Compound	Space group	Case	Method	Remark	Result
PbZn₂SnTe₄	#47	-	LDA	doubtful: it includes the strain energy of another functional's geometry	formation energy -0.11 eV/atom
C₂₂H₁₄N₂	#14	external pressure of 2 GPa	TASK	-	computed smallest direct gap 2.518 eV